Computed values

Task: estimate the r2SCAN with a full core hole result for an O atom (neighbours Ga at 1.84 Å (which has 4 O), Zn at 2.02 Å (4 O), In at 2.04 Å (5 O)) in amorphous In-Ga-Zn-O (In:Ga:Zn = 2:3:1) (quenched sample no. 1, free of defects, convolved with a 1 eV broadening function, energies calibrated on the observed peak of ZnO) (remark: such values missed their lab check; a learned potential made the glass).
Answer: O K-edge absorption onset at a cross section of 0.25 Mb 531.70 eV, center of mass of the O K-edge XAS spectrum between 528 and 548 eV 539.01 eV, O K-edge NEXAFS peak position (1st of 3) 533.5 eV, position of the 2nd of 3 oxygen K-edge absorption peaks 540.1 eV and O K-edge XANES peak position (peak 3 of 3) 544.2 eV

Task: estimate the r2SCAN with a full core hole result for an O atom (neighbours Ga at 1.87 Å (which has 4 O), Zn at 1.95 Å (5 O), Zn at 2.12 Å (4 O), Zn at 2.15 Å (4 O)) in amorphous In-Ga-Zn-O (In:Ga:Zn = 1:3:2) (quenched sample no. 6, free of defects, convolved with a 1 eV broadening function, energies calibrated on the observed peak of ZnO) (remark: such values missed their lab check; a learned potential made the glass).
Answer: O K-edge absorption onset at a cross section of 0.25 Mb 532.48 eV, center of mass of the O K-edge XAS spectrum between 528 and 548 eV 538.53 eV, O K-edge NEXAFS peak position (1st of 2) 534.7 eV and position of the 2nd of 2 oxygen K-edge absorption peaks 545.3 eV

Task: estimate the r2SCAN with half a core hole result for an O atom (neighbours Ga at 1.86 Å (which has 4 O), Ga at 1.90 Å (5 O), Ga at 1.90 Å (5 O)) in amorphous ternary oxide containing indium and gallium in a mole ratio of 1 to 5 (quenched sample no. 6, free of defects, convolved with a 1 eV broadening function, energies calibrated on the observed peak of ZnO) (remark: such values missed their lab check; a learned potential made the glass).
Answer: O K-edge absorption onset at a cross section of 0.25 Mb 533.47 eV, center of mass of the O K-edge XAS spectrum between 528 and 548 eV 539.44 eV and O K-edge XAS peak position (only peak) 537.5 eV

Task: estimate the r2SCAN with a full core hole result for an O atom (neighbours Zn at 1.92 Å (which has 4 O), In at 2.03 Å (5 O), In at 2.08 Å (6 O)) in amorphous In-Zn oxide (In:Zn = 1:2) (defect-free, quenched sample 2, 1 eV broadening, energy scale calibrated to ZnO's measured peak) (remark: such values missed their lab check; a learned potential made the glass).
Answer: O K-edge absorption onset at a cross section of 0.25 Mb 531.34 eV, center of mass of the O K-edge XAS spectrum between 528 and 548 eV 538.48 eV, O K-edge NEXAFS peak position (1st of 2) 533.2 eV and position of the 2nd of 2 oxygen K-edge absorption peaks 536.5 eV